Calculated properties

Na₂K₃RbAs₂ (P3m1, no. 156) by r²SCAN+SOC -> volume 33 Å³/atom
Ni₂NbW₆Ta₃ (Immm, no. 71) by r²SCAN -> volume 16 Å³/atom
Nb3Zn (Pm-3n) by HSE06 -> volume 17 Å³/atom
RuMoNbC (P6̄m2, no. 187) by HSE06 -> volume 13 Å³/atom
MoNbTaP₃ (R3, no. 146) by r²SCAN -> volume 15 Å³/atom
WMoNb₂V₂P₆ (R3, no. 146) by r²SCAN -> volume 15 Å³/atom
AlWTi₂ (Fm3̄m, no. 225) by r²SCAN-L -> volume 16 Å³/atom
CuNa₂SbS₄ (I4̄2m, no. 121) by r²SCAN+SOC -> volume 24 Å³/atom
La₂Mg₃Ba (P4/mmm, no. 123) by MS0 -> volume 34 Å³/atom
MgHg2ZnTe4 (R3m) by r²SCAN -> volume 33 Å³/atom
GeO (Imm2, no. 44) by r²SCAN+rVV10 -> volume 20 Å³/atom
CuAu₅ (P4/mmm, no. 123) by HSE06 -> volume 17 Å³/atom
Al₃Ag (C2/c, no. 15) by HISS -> volume 17 Å³/atom
AlY4Ga3 (P4/mmm) by PBEsol -> volume 22 Å³/atom
CaSr₃BaTe₅ (Cm, no. 8) by PBEsol -> volume 36 Å³/atom
LaBi2O4Br (P4/mmm), +0.8% uniaxial strain along [100] by WC -> volume 18 Å³/atom
Ba₆STeSe₄ (C2/m, no. 12) by PET-MAD-S 1.6 (machine-learned potential) -> volume 37 Å³/atom
Zn₂Cd₃Se₄Te (Cm, no. 8) by r²SCAN -> volume 27 Å³/atom
TiZr3SSe7 (P3m1) by rVV10 -> volume 25 Å³/atom
InAu₂BaS₄ (I222, no. 23) by HSE06 -> volume 25 Å³/atom
InCuMg₂ (Cmmm, no. 65) by r²SCAN+rVV10 -> volume 19 Å³/atom
PbSi₄C (Imm2, no. 44), -2.4% uniaxial strain along [010] by PBEsol -> volume 19 Å³/atom
GaAlP2 (P2/m) by PBEsol -> volume 21 Å³/atom
Al₃Ir₅ (Cmmm, no. 65) by r²SCAN -> volume 14 Å³/atom